First-principles data

At the r2SCAN meta-GGA level, an O atom (of a hydroxyl; neighbours Zn at 2.03 Å (which has 4 O), In at 2.21 Å (6 O), In at 2.62 Å (6 O); H at 0.978 Å; 0.98 Å from the defect) at an O vacancy holding two H (charge +2; as one H on metal and a hydroxyl; the missing O was bonded to 1 In, 1 Ga and 2 Zn; nearest metals Ga at 1.8 Å, Zn at 2.1 Å, In at 2.3 Å, Zn at 2.5 Å and Zn at 3.3 Å) in amorphous InGaZnO4 cooled from the melt at 270 K/ps (remark: such values missed their lab check; a learned potential made the glass) shows a ¹⁷O QCC (C_Q) of -4.12 MHz and a quadrupolar asymmetry parameter ηQ of 0.28.

At the r2SCAN meta-GGA level, an O atom (bonded to 1 In and 3 Zn at 1.92 to 2.12 Å) in a-InGaZnO (In:Ga:Zn = 5:1:6) (defect-free, melt-quenched sample 4) (remark: such values missed their lab check; a learned potential made the glass) shows a ¹⁷O QCC (C_Q) of -2.38 MHz and a quadrupolar asymmetry parameter ηQ of 0.20.

According to LAK on r²SCAN geometries, an O atom (bonded to 2 Ga and 1 Zn; 3.69 Å from the defect) at an O vacancy (charge 0; the missing O was bonded to 2 Ga and 1 Zn; nearest metals Ga at 1.6 Å, Ga at 1.8 Å, Zn at 2.5 Å, Ga at 3.0 Å and Ga at 3.3 Å) in amorphous ternary oxide containing gallium and zinc in a mole ratio of 5 to 1 (remark: such values missed their lab check; a learned potential made the glass) has a ¹⁷O QCC (C_Q) of 5.00 MHz.

At the HSE06 on r²SCAN geometries level, an O atom (bonded to 4 In at 2.04 to 2.30 Å) in amorphous ternary oxide containing indium and gallium in a mole ratio of 3 to 1 (defect-free, melt-quenched sample 4) (remark: such values missed their lab check; a learned potential made the glass) shows a ¹⁷O QCC (C_Q) of -3.14 MHz.

According to LAK on r²SCAN geometries, an O atom (bonded to 3 Ga; 2.90 Å from the defect) at an O vacancy (charge +2; the missing O was bonded to 4 Ga; nearest metals Ga at 1.9 Å, Ga at 2.1 Å, Ga at 2.4 Å, Ga at 2.6 Å and Ga at 3.1 Å) in Ga2O3 in the amorphous state (remark: such values missed their lab check; a learned potential made the glass) has a ¹⁷O QCC (C_Q) of 4.66 MHz.

At the HSE06 on r²SCAN geometries level, an O atom (bonded to 2 In and 2 Zn; 3.19 Å from the defect) at an O vacancy holding two H (charge 0; as two H on metals; the missing O was bonded to 2 In, 1 Ga and 1 Zn; nearest metals In at 1.8 Å, Ga at 2.1 Å, Zn at 2.4 Å, In at 2.4 Å and In at 3.4 Å) in a-InGaZnO (In:Ga:Zn = 2:3:1) (remark: such values missed their lab check; a learned potential made the glass) shows a ¹⁷O QCC (C_Q) of 1.66 MHz.

At the LAK on r²SCAN geometries level, an O atom (bonded to 2 In and 2 Ga at 1.88 to 2.41 Å) in a-InGaZnO (In:Ga:Zn = 2:1:1) (defect-free, melt-quenched sample 3) (remark: such values missed their lab check; a learned potential made the glass) shows a ¹⁷O QCC (C_Q) of -3.59 MHz.

According to LAK on r²SCAN geometries, an O atom (bonded to 3 In; 2.72 Å from the defect) at an O vacancy (charge +2; the missing O was bonded to 2 In and 1 Zn; nearest metals In at 2.3 Å, In at 2.4 Å, Zn at 2.8 Å, In at 2.8 Å and In at 3.1 Å) in a-InGaZnO (In:Ga:Zn = 2:1:2) (remark: such values missed their lab check; a learned potential made the glass) has a ¹⁷O QCC (C_Q) of 5.44 MHz.